1. Cu (Fm$\bar{3}$m), (001) facet, 7.2 Å thick layer: GGA-PBE work function Φ 4.52 eV [experiment: work function 4.6 eV (single crystal, (001) face)]
2. K$_2$PtSi$_2$ (P$\bar{3}$m1), (11$\bar{2}$0) facet, 5.7 Å thick layer: HSE06 electron affinity 2.43 eV
3. La$_2$HfWO$_8$ (Pc), neutral vacancy on the lanthanum sublattice (site 2 of 2), supercell size: 24 atoms: GGA-PBE total spin magnetic moment of the cell 2.999 Bohr magnetons, maximum site-projected spin moment 0.488 Bohr magnetons
4. Sn3Si5 (P3m1), P substituting for Si (site 4 of 5), 1 in 20: LAK (remark: doubtful) electronic density of states near the Fermi level (within about 0.4 eV) 0.201 states/eV per atom
5. Pt$_3$Au$_2$Ag (Amm2), (010) facet, 4.2 Å thick layer: BLYP work function Φ 4.67 eV
6. Ta$_2$TiC$_3$ (Immm), neutral interstitial hydrogen, supercell size: 30 atoms: r²SCAN electronic density of states near the Fermi level (within about 0.4 eV) 0.275 states/eV per atom
7. MgRuN$_2$ (R3m): GGA-PBEsol average v$_F$ 1.812 10⁵ m/s
8. GeLuScTiO$_6$ (R3): RPBE orientationally averaged effective hole mass (harmonic average) 4.175 mₑ